DFT results

Crystal  Method  Shortest bond from adsorbate Ir to surface Si [Å]  Shortest bond from adsorbate Ir to surface Ir [Å]  Shortest bond from adsorbate C to surface Si [Å]  Shortest bond from adsorbate C to surface Ir [Å]  Longest C-H bond length within the adsorbate [Å]  Longest Ir-C bond length within the adsorbate [Å]
Ir(CH₂CCH₂) adsorbate on IrSi(011) with Si termination, indexed with axes b < a < c  rev-vdW-DF2  2.30  2.69  1.92  2.10  1.10  2.20